DFT results

## Fe2AlSi in Pm-3m, No. 221, neutral Fe vacancy, simulation box of 32 atoms
PBEsol results
density of states within about 0.4 eV of the Fermi energy: 0.783 states/eV per atom
spin polarisation near the Fermi level: -24.50 %
total spin magnetic moment of the cell: 3.503 μB
largest local spin magnetic moment μ_spin: 1.088 μB

## Zr5CoSb3 in P63/mcm, No. 193
r2SCAN+rVV10 results
density of states within about 0.4 eV of the Fermi energy: 0.651 states/eV per atom

## WPt in Amm2, No. 38, substitutional Co on the Pt site (next to 4 Pt and 8 W), 1-in-18 replacement
r2SCAN+rVV10 results
density of states within about 0.4 eV of the Fermi energy: 0.572 states/eV per atom

## PdNiTe in Pnma, No. 62
LDA results
density of states within about 0.4 eV of the Fermi energy: 0.546 states/eV per atom

## NbCo3Ni3Al in Amm2, No. 38
r²SCAN results
density of states within about 0.4 eV of the Fermi energy: 0.735 states/eV per atom
spin polarisation near the Fermi level: -47.00 %
largest local spin magnetic moment μ_spin: 1.286 μB

## antiperovskite La3AlN, substitutional Ge on the Al site, 1-in-8 replacement
optB88-vdW results
density of states within about 0.4 eV of the Fermi energy: 0.585 states/eV per atom

## Cu2In3Ga in P-4m2
LDA results
density of states within about 0.4 eV of the Fermi energy: 0.322 states/eV per atom

## TbRh3B2 in P6/mmm, No. 191, substitutional Cl on the B site, 1-in-12 replacement
HSE06 results
density of states within about 0.4 eV of the Fermi energy: 0.277 states/eV per atom
spin polarisation near the Fermi level: 0.50 %
total spin magnetic moment of the cell: 36.81 μB
largest local spin magnetic moment μ_spin: 6.087 μB

## La3Al2 in P4/mbm, Zr substituting for La (6-fold site), 1 in 18
HSE06 results
density of states within about 0.4 eV of the Fermi energy: 0.901 states/eV per atom

## Sc3Co2Si3 in Cmcm, Zn substituting for Si (next to 3 Co, 5 Sc and 1 Si), 1 in 18
HSE06 results
density of states within about 0.4 eV of the Fermi energy: 0.391 states/eV per atom

## Hf2CoCu3Al2 in P3m1, No. 156
LDA results
density of states within about 0.4 eV of the Fermi energy: 0.523 states/eV per atom

## Ni2Ge in P63/mmc, No. 194, substitutional Al on the Ni site (14-fold site), 4.17% Al-doped
r²SCAN results
density of states within about 0.4 eV of the Fermi energy: 0.513 states/eV per atom

## NbV2 in Fd-3m, No. 227
v2-sregTM results
remark: doubtful: the average over energy may be far from the value at the Fermi level itself, and can even change the other way
density of states within about 0.4 eV of the Fermi energy: 1.329 states/eV per atom

## MnCo2Ge in Fm-3m, No. 225, substitutional Fe on the Mn site, 1-in-8 replacement
PBEsol results
density of states within about 0.4 eV of the Fermi energy: 0.420 states/eV per atom
total spin magnetic moment of the cell: 41 μB
largest local spin magnetic moment μ_spin: 3.028 μB

## Ge2Si5C in Cm, No. 8, substitutional Sn on the Si site (site 4 of 5), 1-in-30 replacement
HSE03 results
density of states within about 0.4 eV of the Fermi energy: 0.035 states/eV per atom

## Sr2Cu in I4/mcm, Mn substituting for Cu, 1 in 8
r2SCAN+rVV10 results
density of states within about 0.4 eV of the Fermi energy: 0.799 states/eV per atom
spin polarisation near the Fermi level: -4.50 %
total spin magnetic moment of the cell: 4.802 μB
largest local spin magnetic moment μ_spin: 4.370 μB